Computed values

Task: estimate the r²SCAN result for Ca3La(BO3)3 in #40.
Answer: calculated energy gap 4.9 eV

Task: estimate the r²SCAN result for SrPtHg8 in #123.
Answer: calculated energy gap 0.0 eV

Q: What does GGA-PBEsol give for NaAcGeS4 in #4?
A: The calculated energy gap is 2.3 eV.

Q: What does r²SCAN give for GaSi2As in #160?
A: The calculated energy gap is 1.0 eV.